First-principles data

At the r²SCAN+rVV10 level, TaBaCsSe4 in P21/m shows an absolute value of eQV_zz/h at the barium nucleus of 36.9 MHz, a frequency of the uppermost Ba NQR line of 20.7 MHz, a principal EFG component V_zz at the Ta site of -8.62 ×10²¹ V/m², an EFG asymmetry parameter η at the Ta site of 0.00, an absolute value of eQV_zz/h at the tantalum nucleus of 661 MHz and a frequency of the uppermost Ta NQR line of 142 MHz. According to r²SCAN+rVV10, Fe(SCN)2 in C2/m has an absolute value of eQV_zz/h at the nitrogen nucleus of 1.69 MHz, a frequency of the uppermost N NQR line of 1.33 MHz, a principal EFG component V_zz at the S site of 20.6 ×10²¹ V/m², an EFG asymmetry parameter η at the S site of 0.09, an absolute value of eQV_zz/h at the sulfur nucleus of 34.6 MHz and a frequency of the uppermost S NQR line of 17.3 MHz. According to DFT (r2SCAN), wurtzite LaN in P63mc has an absolute value of eQV_zz/h at the nitrogen nucleus of 0.284 MHz and a frequency of the uppermost N NQR line of 0.213 MHz. According to r²SCAN+rVV10, CoTaTe2 in P21/c has an absolute value of eQV_zz/h at the tantalum nucleus of 1811 MHz and a frequency of the uppermost Ta NQR line of 373 MHz. At the DFT (r2SCAN) level, LiBH3 in C2/m shows an absolute value of eQV_zz/h at the boron nucleus of 0.836 MHz and a frequency of the uppermost B NQR line of 0.418 MHz. At the DFT (r2SCAN) level, VGe2 in P6222 shows an absolute value of eQV_zz/h at the germanium nucleus of 32.8 MHz and a frequency of the uppermost Ge NQR line of 5.30 MHz. According to r²SCAN+U, RbBiCu2F8 in I422 has an absolute value of eQV_zz/h at the bismuth nucleus of 27.4 MHz, a frequency of the uppermost Bi NQR line of 4.57 MHz, a principal EFG component V_zz at the Cu site of -16.0 ×10²¹ V/m², an EFG asymmetry parameter η at the Cu site of 0.06, an absolute value of eQV_zz/h at the copper nucleus of 84.9 MHz and a frequency of the uppermost Cu NQR line of 42.5 MHz. According to DFT (r2SCAN), Fe6AlGe in P4/mmm has an absolute value of eQV_zz/h at the germanium nucleus of 2.98 MHz and a frequency of the uppermost Ge NQR line of 0.497 MHz. At the r²SCAN+rVV10 level, RbMgScTe3 in P21/m shows an absolute value of eQV_zz/h at the magnesium nucleus of 3.33 MHz, a frequency of the uppermost Mg NQR line of 0.946 MHz, a principal EFG component V_zz at the Sc site of 1.19 ×10²¹ V/m², an EFG asymmetry parameter η at the Sc site of 0.22, an absolute value of eQV_zz/h at the scandium nucleus of 6.36 MHz and a frequency of the uppermost Sc NQR line of 1.36 MHz. According to DFT (r2SCAN), Mg2Sr3Ba in P4/mmm has an absolute value of eQV_zz/h at the magnesium nucleus of 1.06 MHz and a frequency of the uppermost Mg NQR line of 0.319 MHz. According to r²SCAN+U, CrZnNaF6 in P-31c has an absolute value of eQV_zz/h at the zinc nucleus of 6.60 MHz, a frequency of the uppermost Zn NQR line of 1.98 MHz, a principal EFG component V_zz at the Cr site of 0.66 ×10²¹ V/m², an EFG asymmetry parameter η at the Cr site of 0.00, an absolute value of eQV_zz/h at the chromium nucleus of 2.39 MHz and a frequency of the uppermost Cr NQR line of 1.19 MHz. At the DFT (r2SCAN) level, Sc4GeSbTe2 in P2/m shows an absolute value of eQV_zz/h at the antimony nucleus of 9.73 MHz and a frequency of the uppermost Sb NQR line of 2.78 MHz. According to DFT (r2SCAN), InMg2La3 in P4/mmm has an absolute value of eQV_zz/h at the indium nucleus of 151 MHz and a frequency of the uppermost In NQR line of 25.2 MHz. According to DFT (r2SCAN), ScMn2B4 in Immm has an absolute value of eQV_zz/h at the manganese nucleus of 27.5 MHz and a frequency of the uppermost Mn NQR line of 7.33 MHz. According to DFT (r2SCAN), CaAlNbO5 in C2/c has an absolute value of eQV_zz/h at the aluminum nucleus of 3.30 MHz, a frequency of the uppermost Al NQR line of 0.928 MHz, a principal EFG component V_zz at the Nb site of 5.21 ×10²¹ V/m², an EFG asymmetry parameter η at the Nb site of 0.24, an absolute value of eQV_zz/h at the niobium nucleus of 40.3 MHz and a frequency of the uppermost Nb NQR line of 6.69 MHz. According to DFT (r2SCAN), AlNi2Er2 in Immm has an absolute value of eQV_zz/h at the aluminum nucleus of 7.54 MHz and a frequency of the uppermost Al NQR line of 2.13 MHz.